Crystal & Space group & Case & Functional & Result \\
\hline
NiAuPb$_{2}$ & P$\bar{3}$m1 & - & DFT-LDA & density of states N(E) averaged over approximately E$_{F}$ ± 0.2 eV 0.563 states/eV per atom; average v$_{F}$ 6.851 10⁵ m/s \\
epsilon-FeSi-type NiSi & - & +2.4% strain along [001], no Poisson relaxation & GGA-PBEsol & density of states N(E) averaged over approximately E$_{F}$ ± 0.2 eV 0.341 states/eV per atom; E$_{strained}$ − E$_{unstrained}$ 4.964 meV/atom; uniaxial stress (tension positive) 5.518 GPa \\
CoCu$_{2}$ & C2/m & - & DFT-LDA & density of states N(E) averaged over approximately E$_{F}$ ± 0.2 eV 1.014 states/eV per atom; spin polarization around the Fermi energy -69.09 %; largest local magnetic moment (spin contribution) 1.447 Bohr magnetons \\
V$_{3}$S$_{2}$ & I4/mmm & - & rev-vdW-DF2 & density of states N(E) averaged over approximately E$_{F}$ ± 0.2 eV 0.668 states/eV per atom \\
LaAlPAs & P-4m2 & on the lattice of InAlPAs & MGGAC & density of states N(E) averaged over approximately E$_{F}$ ± 0.2 eV 0.057 states/eV per atom \\
HfRuN & P4/nmm & - & OFR2 & density of states N(E) averaged over approximately E$_{F}$ ± 0.2 eV 0.634 states/eV per atom \\
Ca3GaO & Pm-3m & - & r2SCAN meta-GGA & density of states N(E) averaged over approximately E$_{F}$ ± 0.2 eV 0.659 states/eV per atom; direction-averaged Drude plasma frequency 3.755 eV; direction-averaged resistivity scaling figure of merit (ρ$_{0λ}$) 15.30 10⁻¹⁶ Ω m² \\
CuGePSe & R3m & - & HSE12s & density of states N(E) averaged over approximately E$_{F}$ ± 0.2 eV 0.026 states/eV per atom \\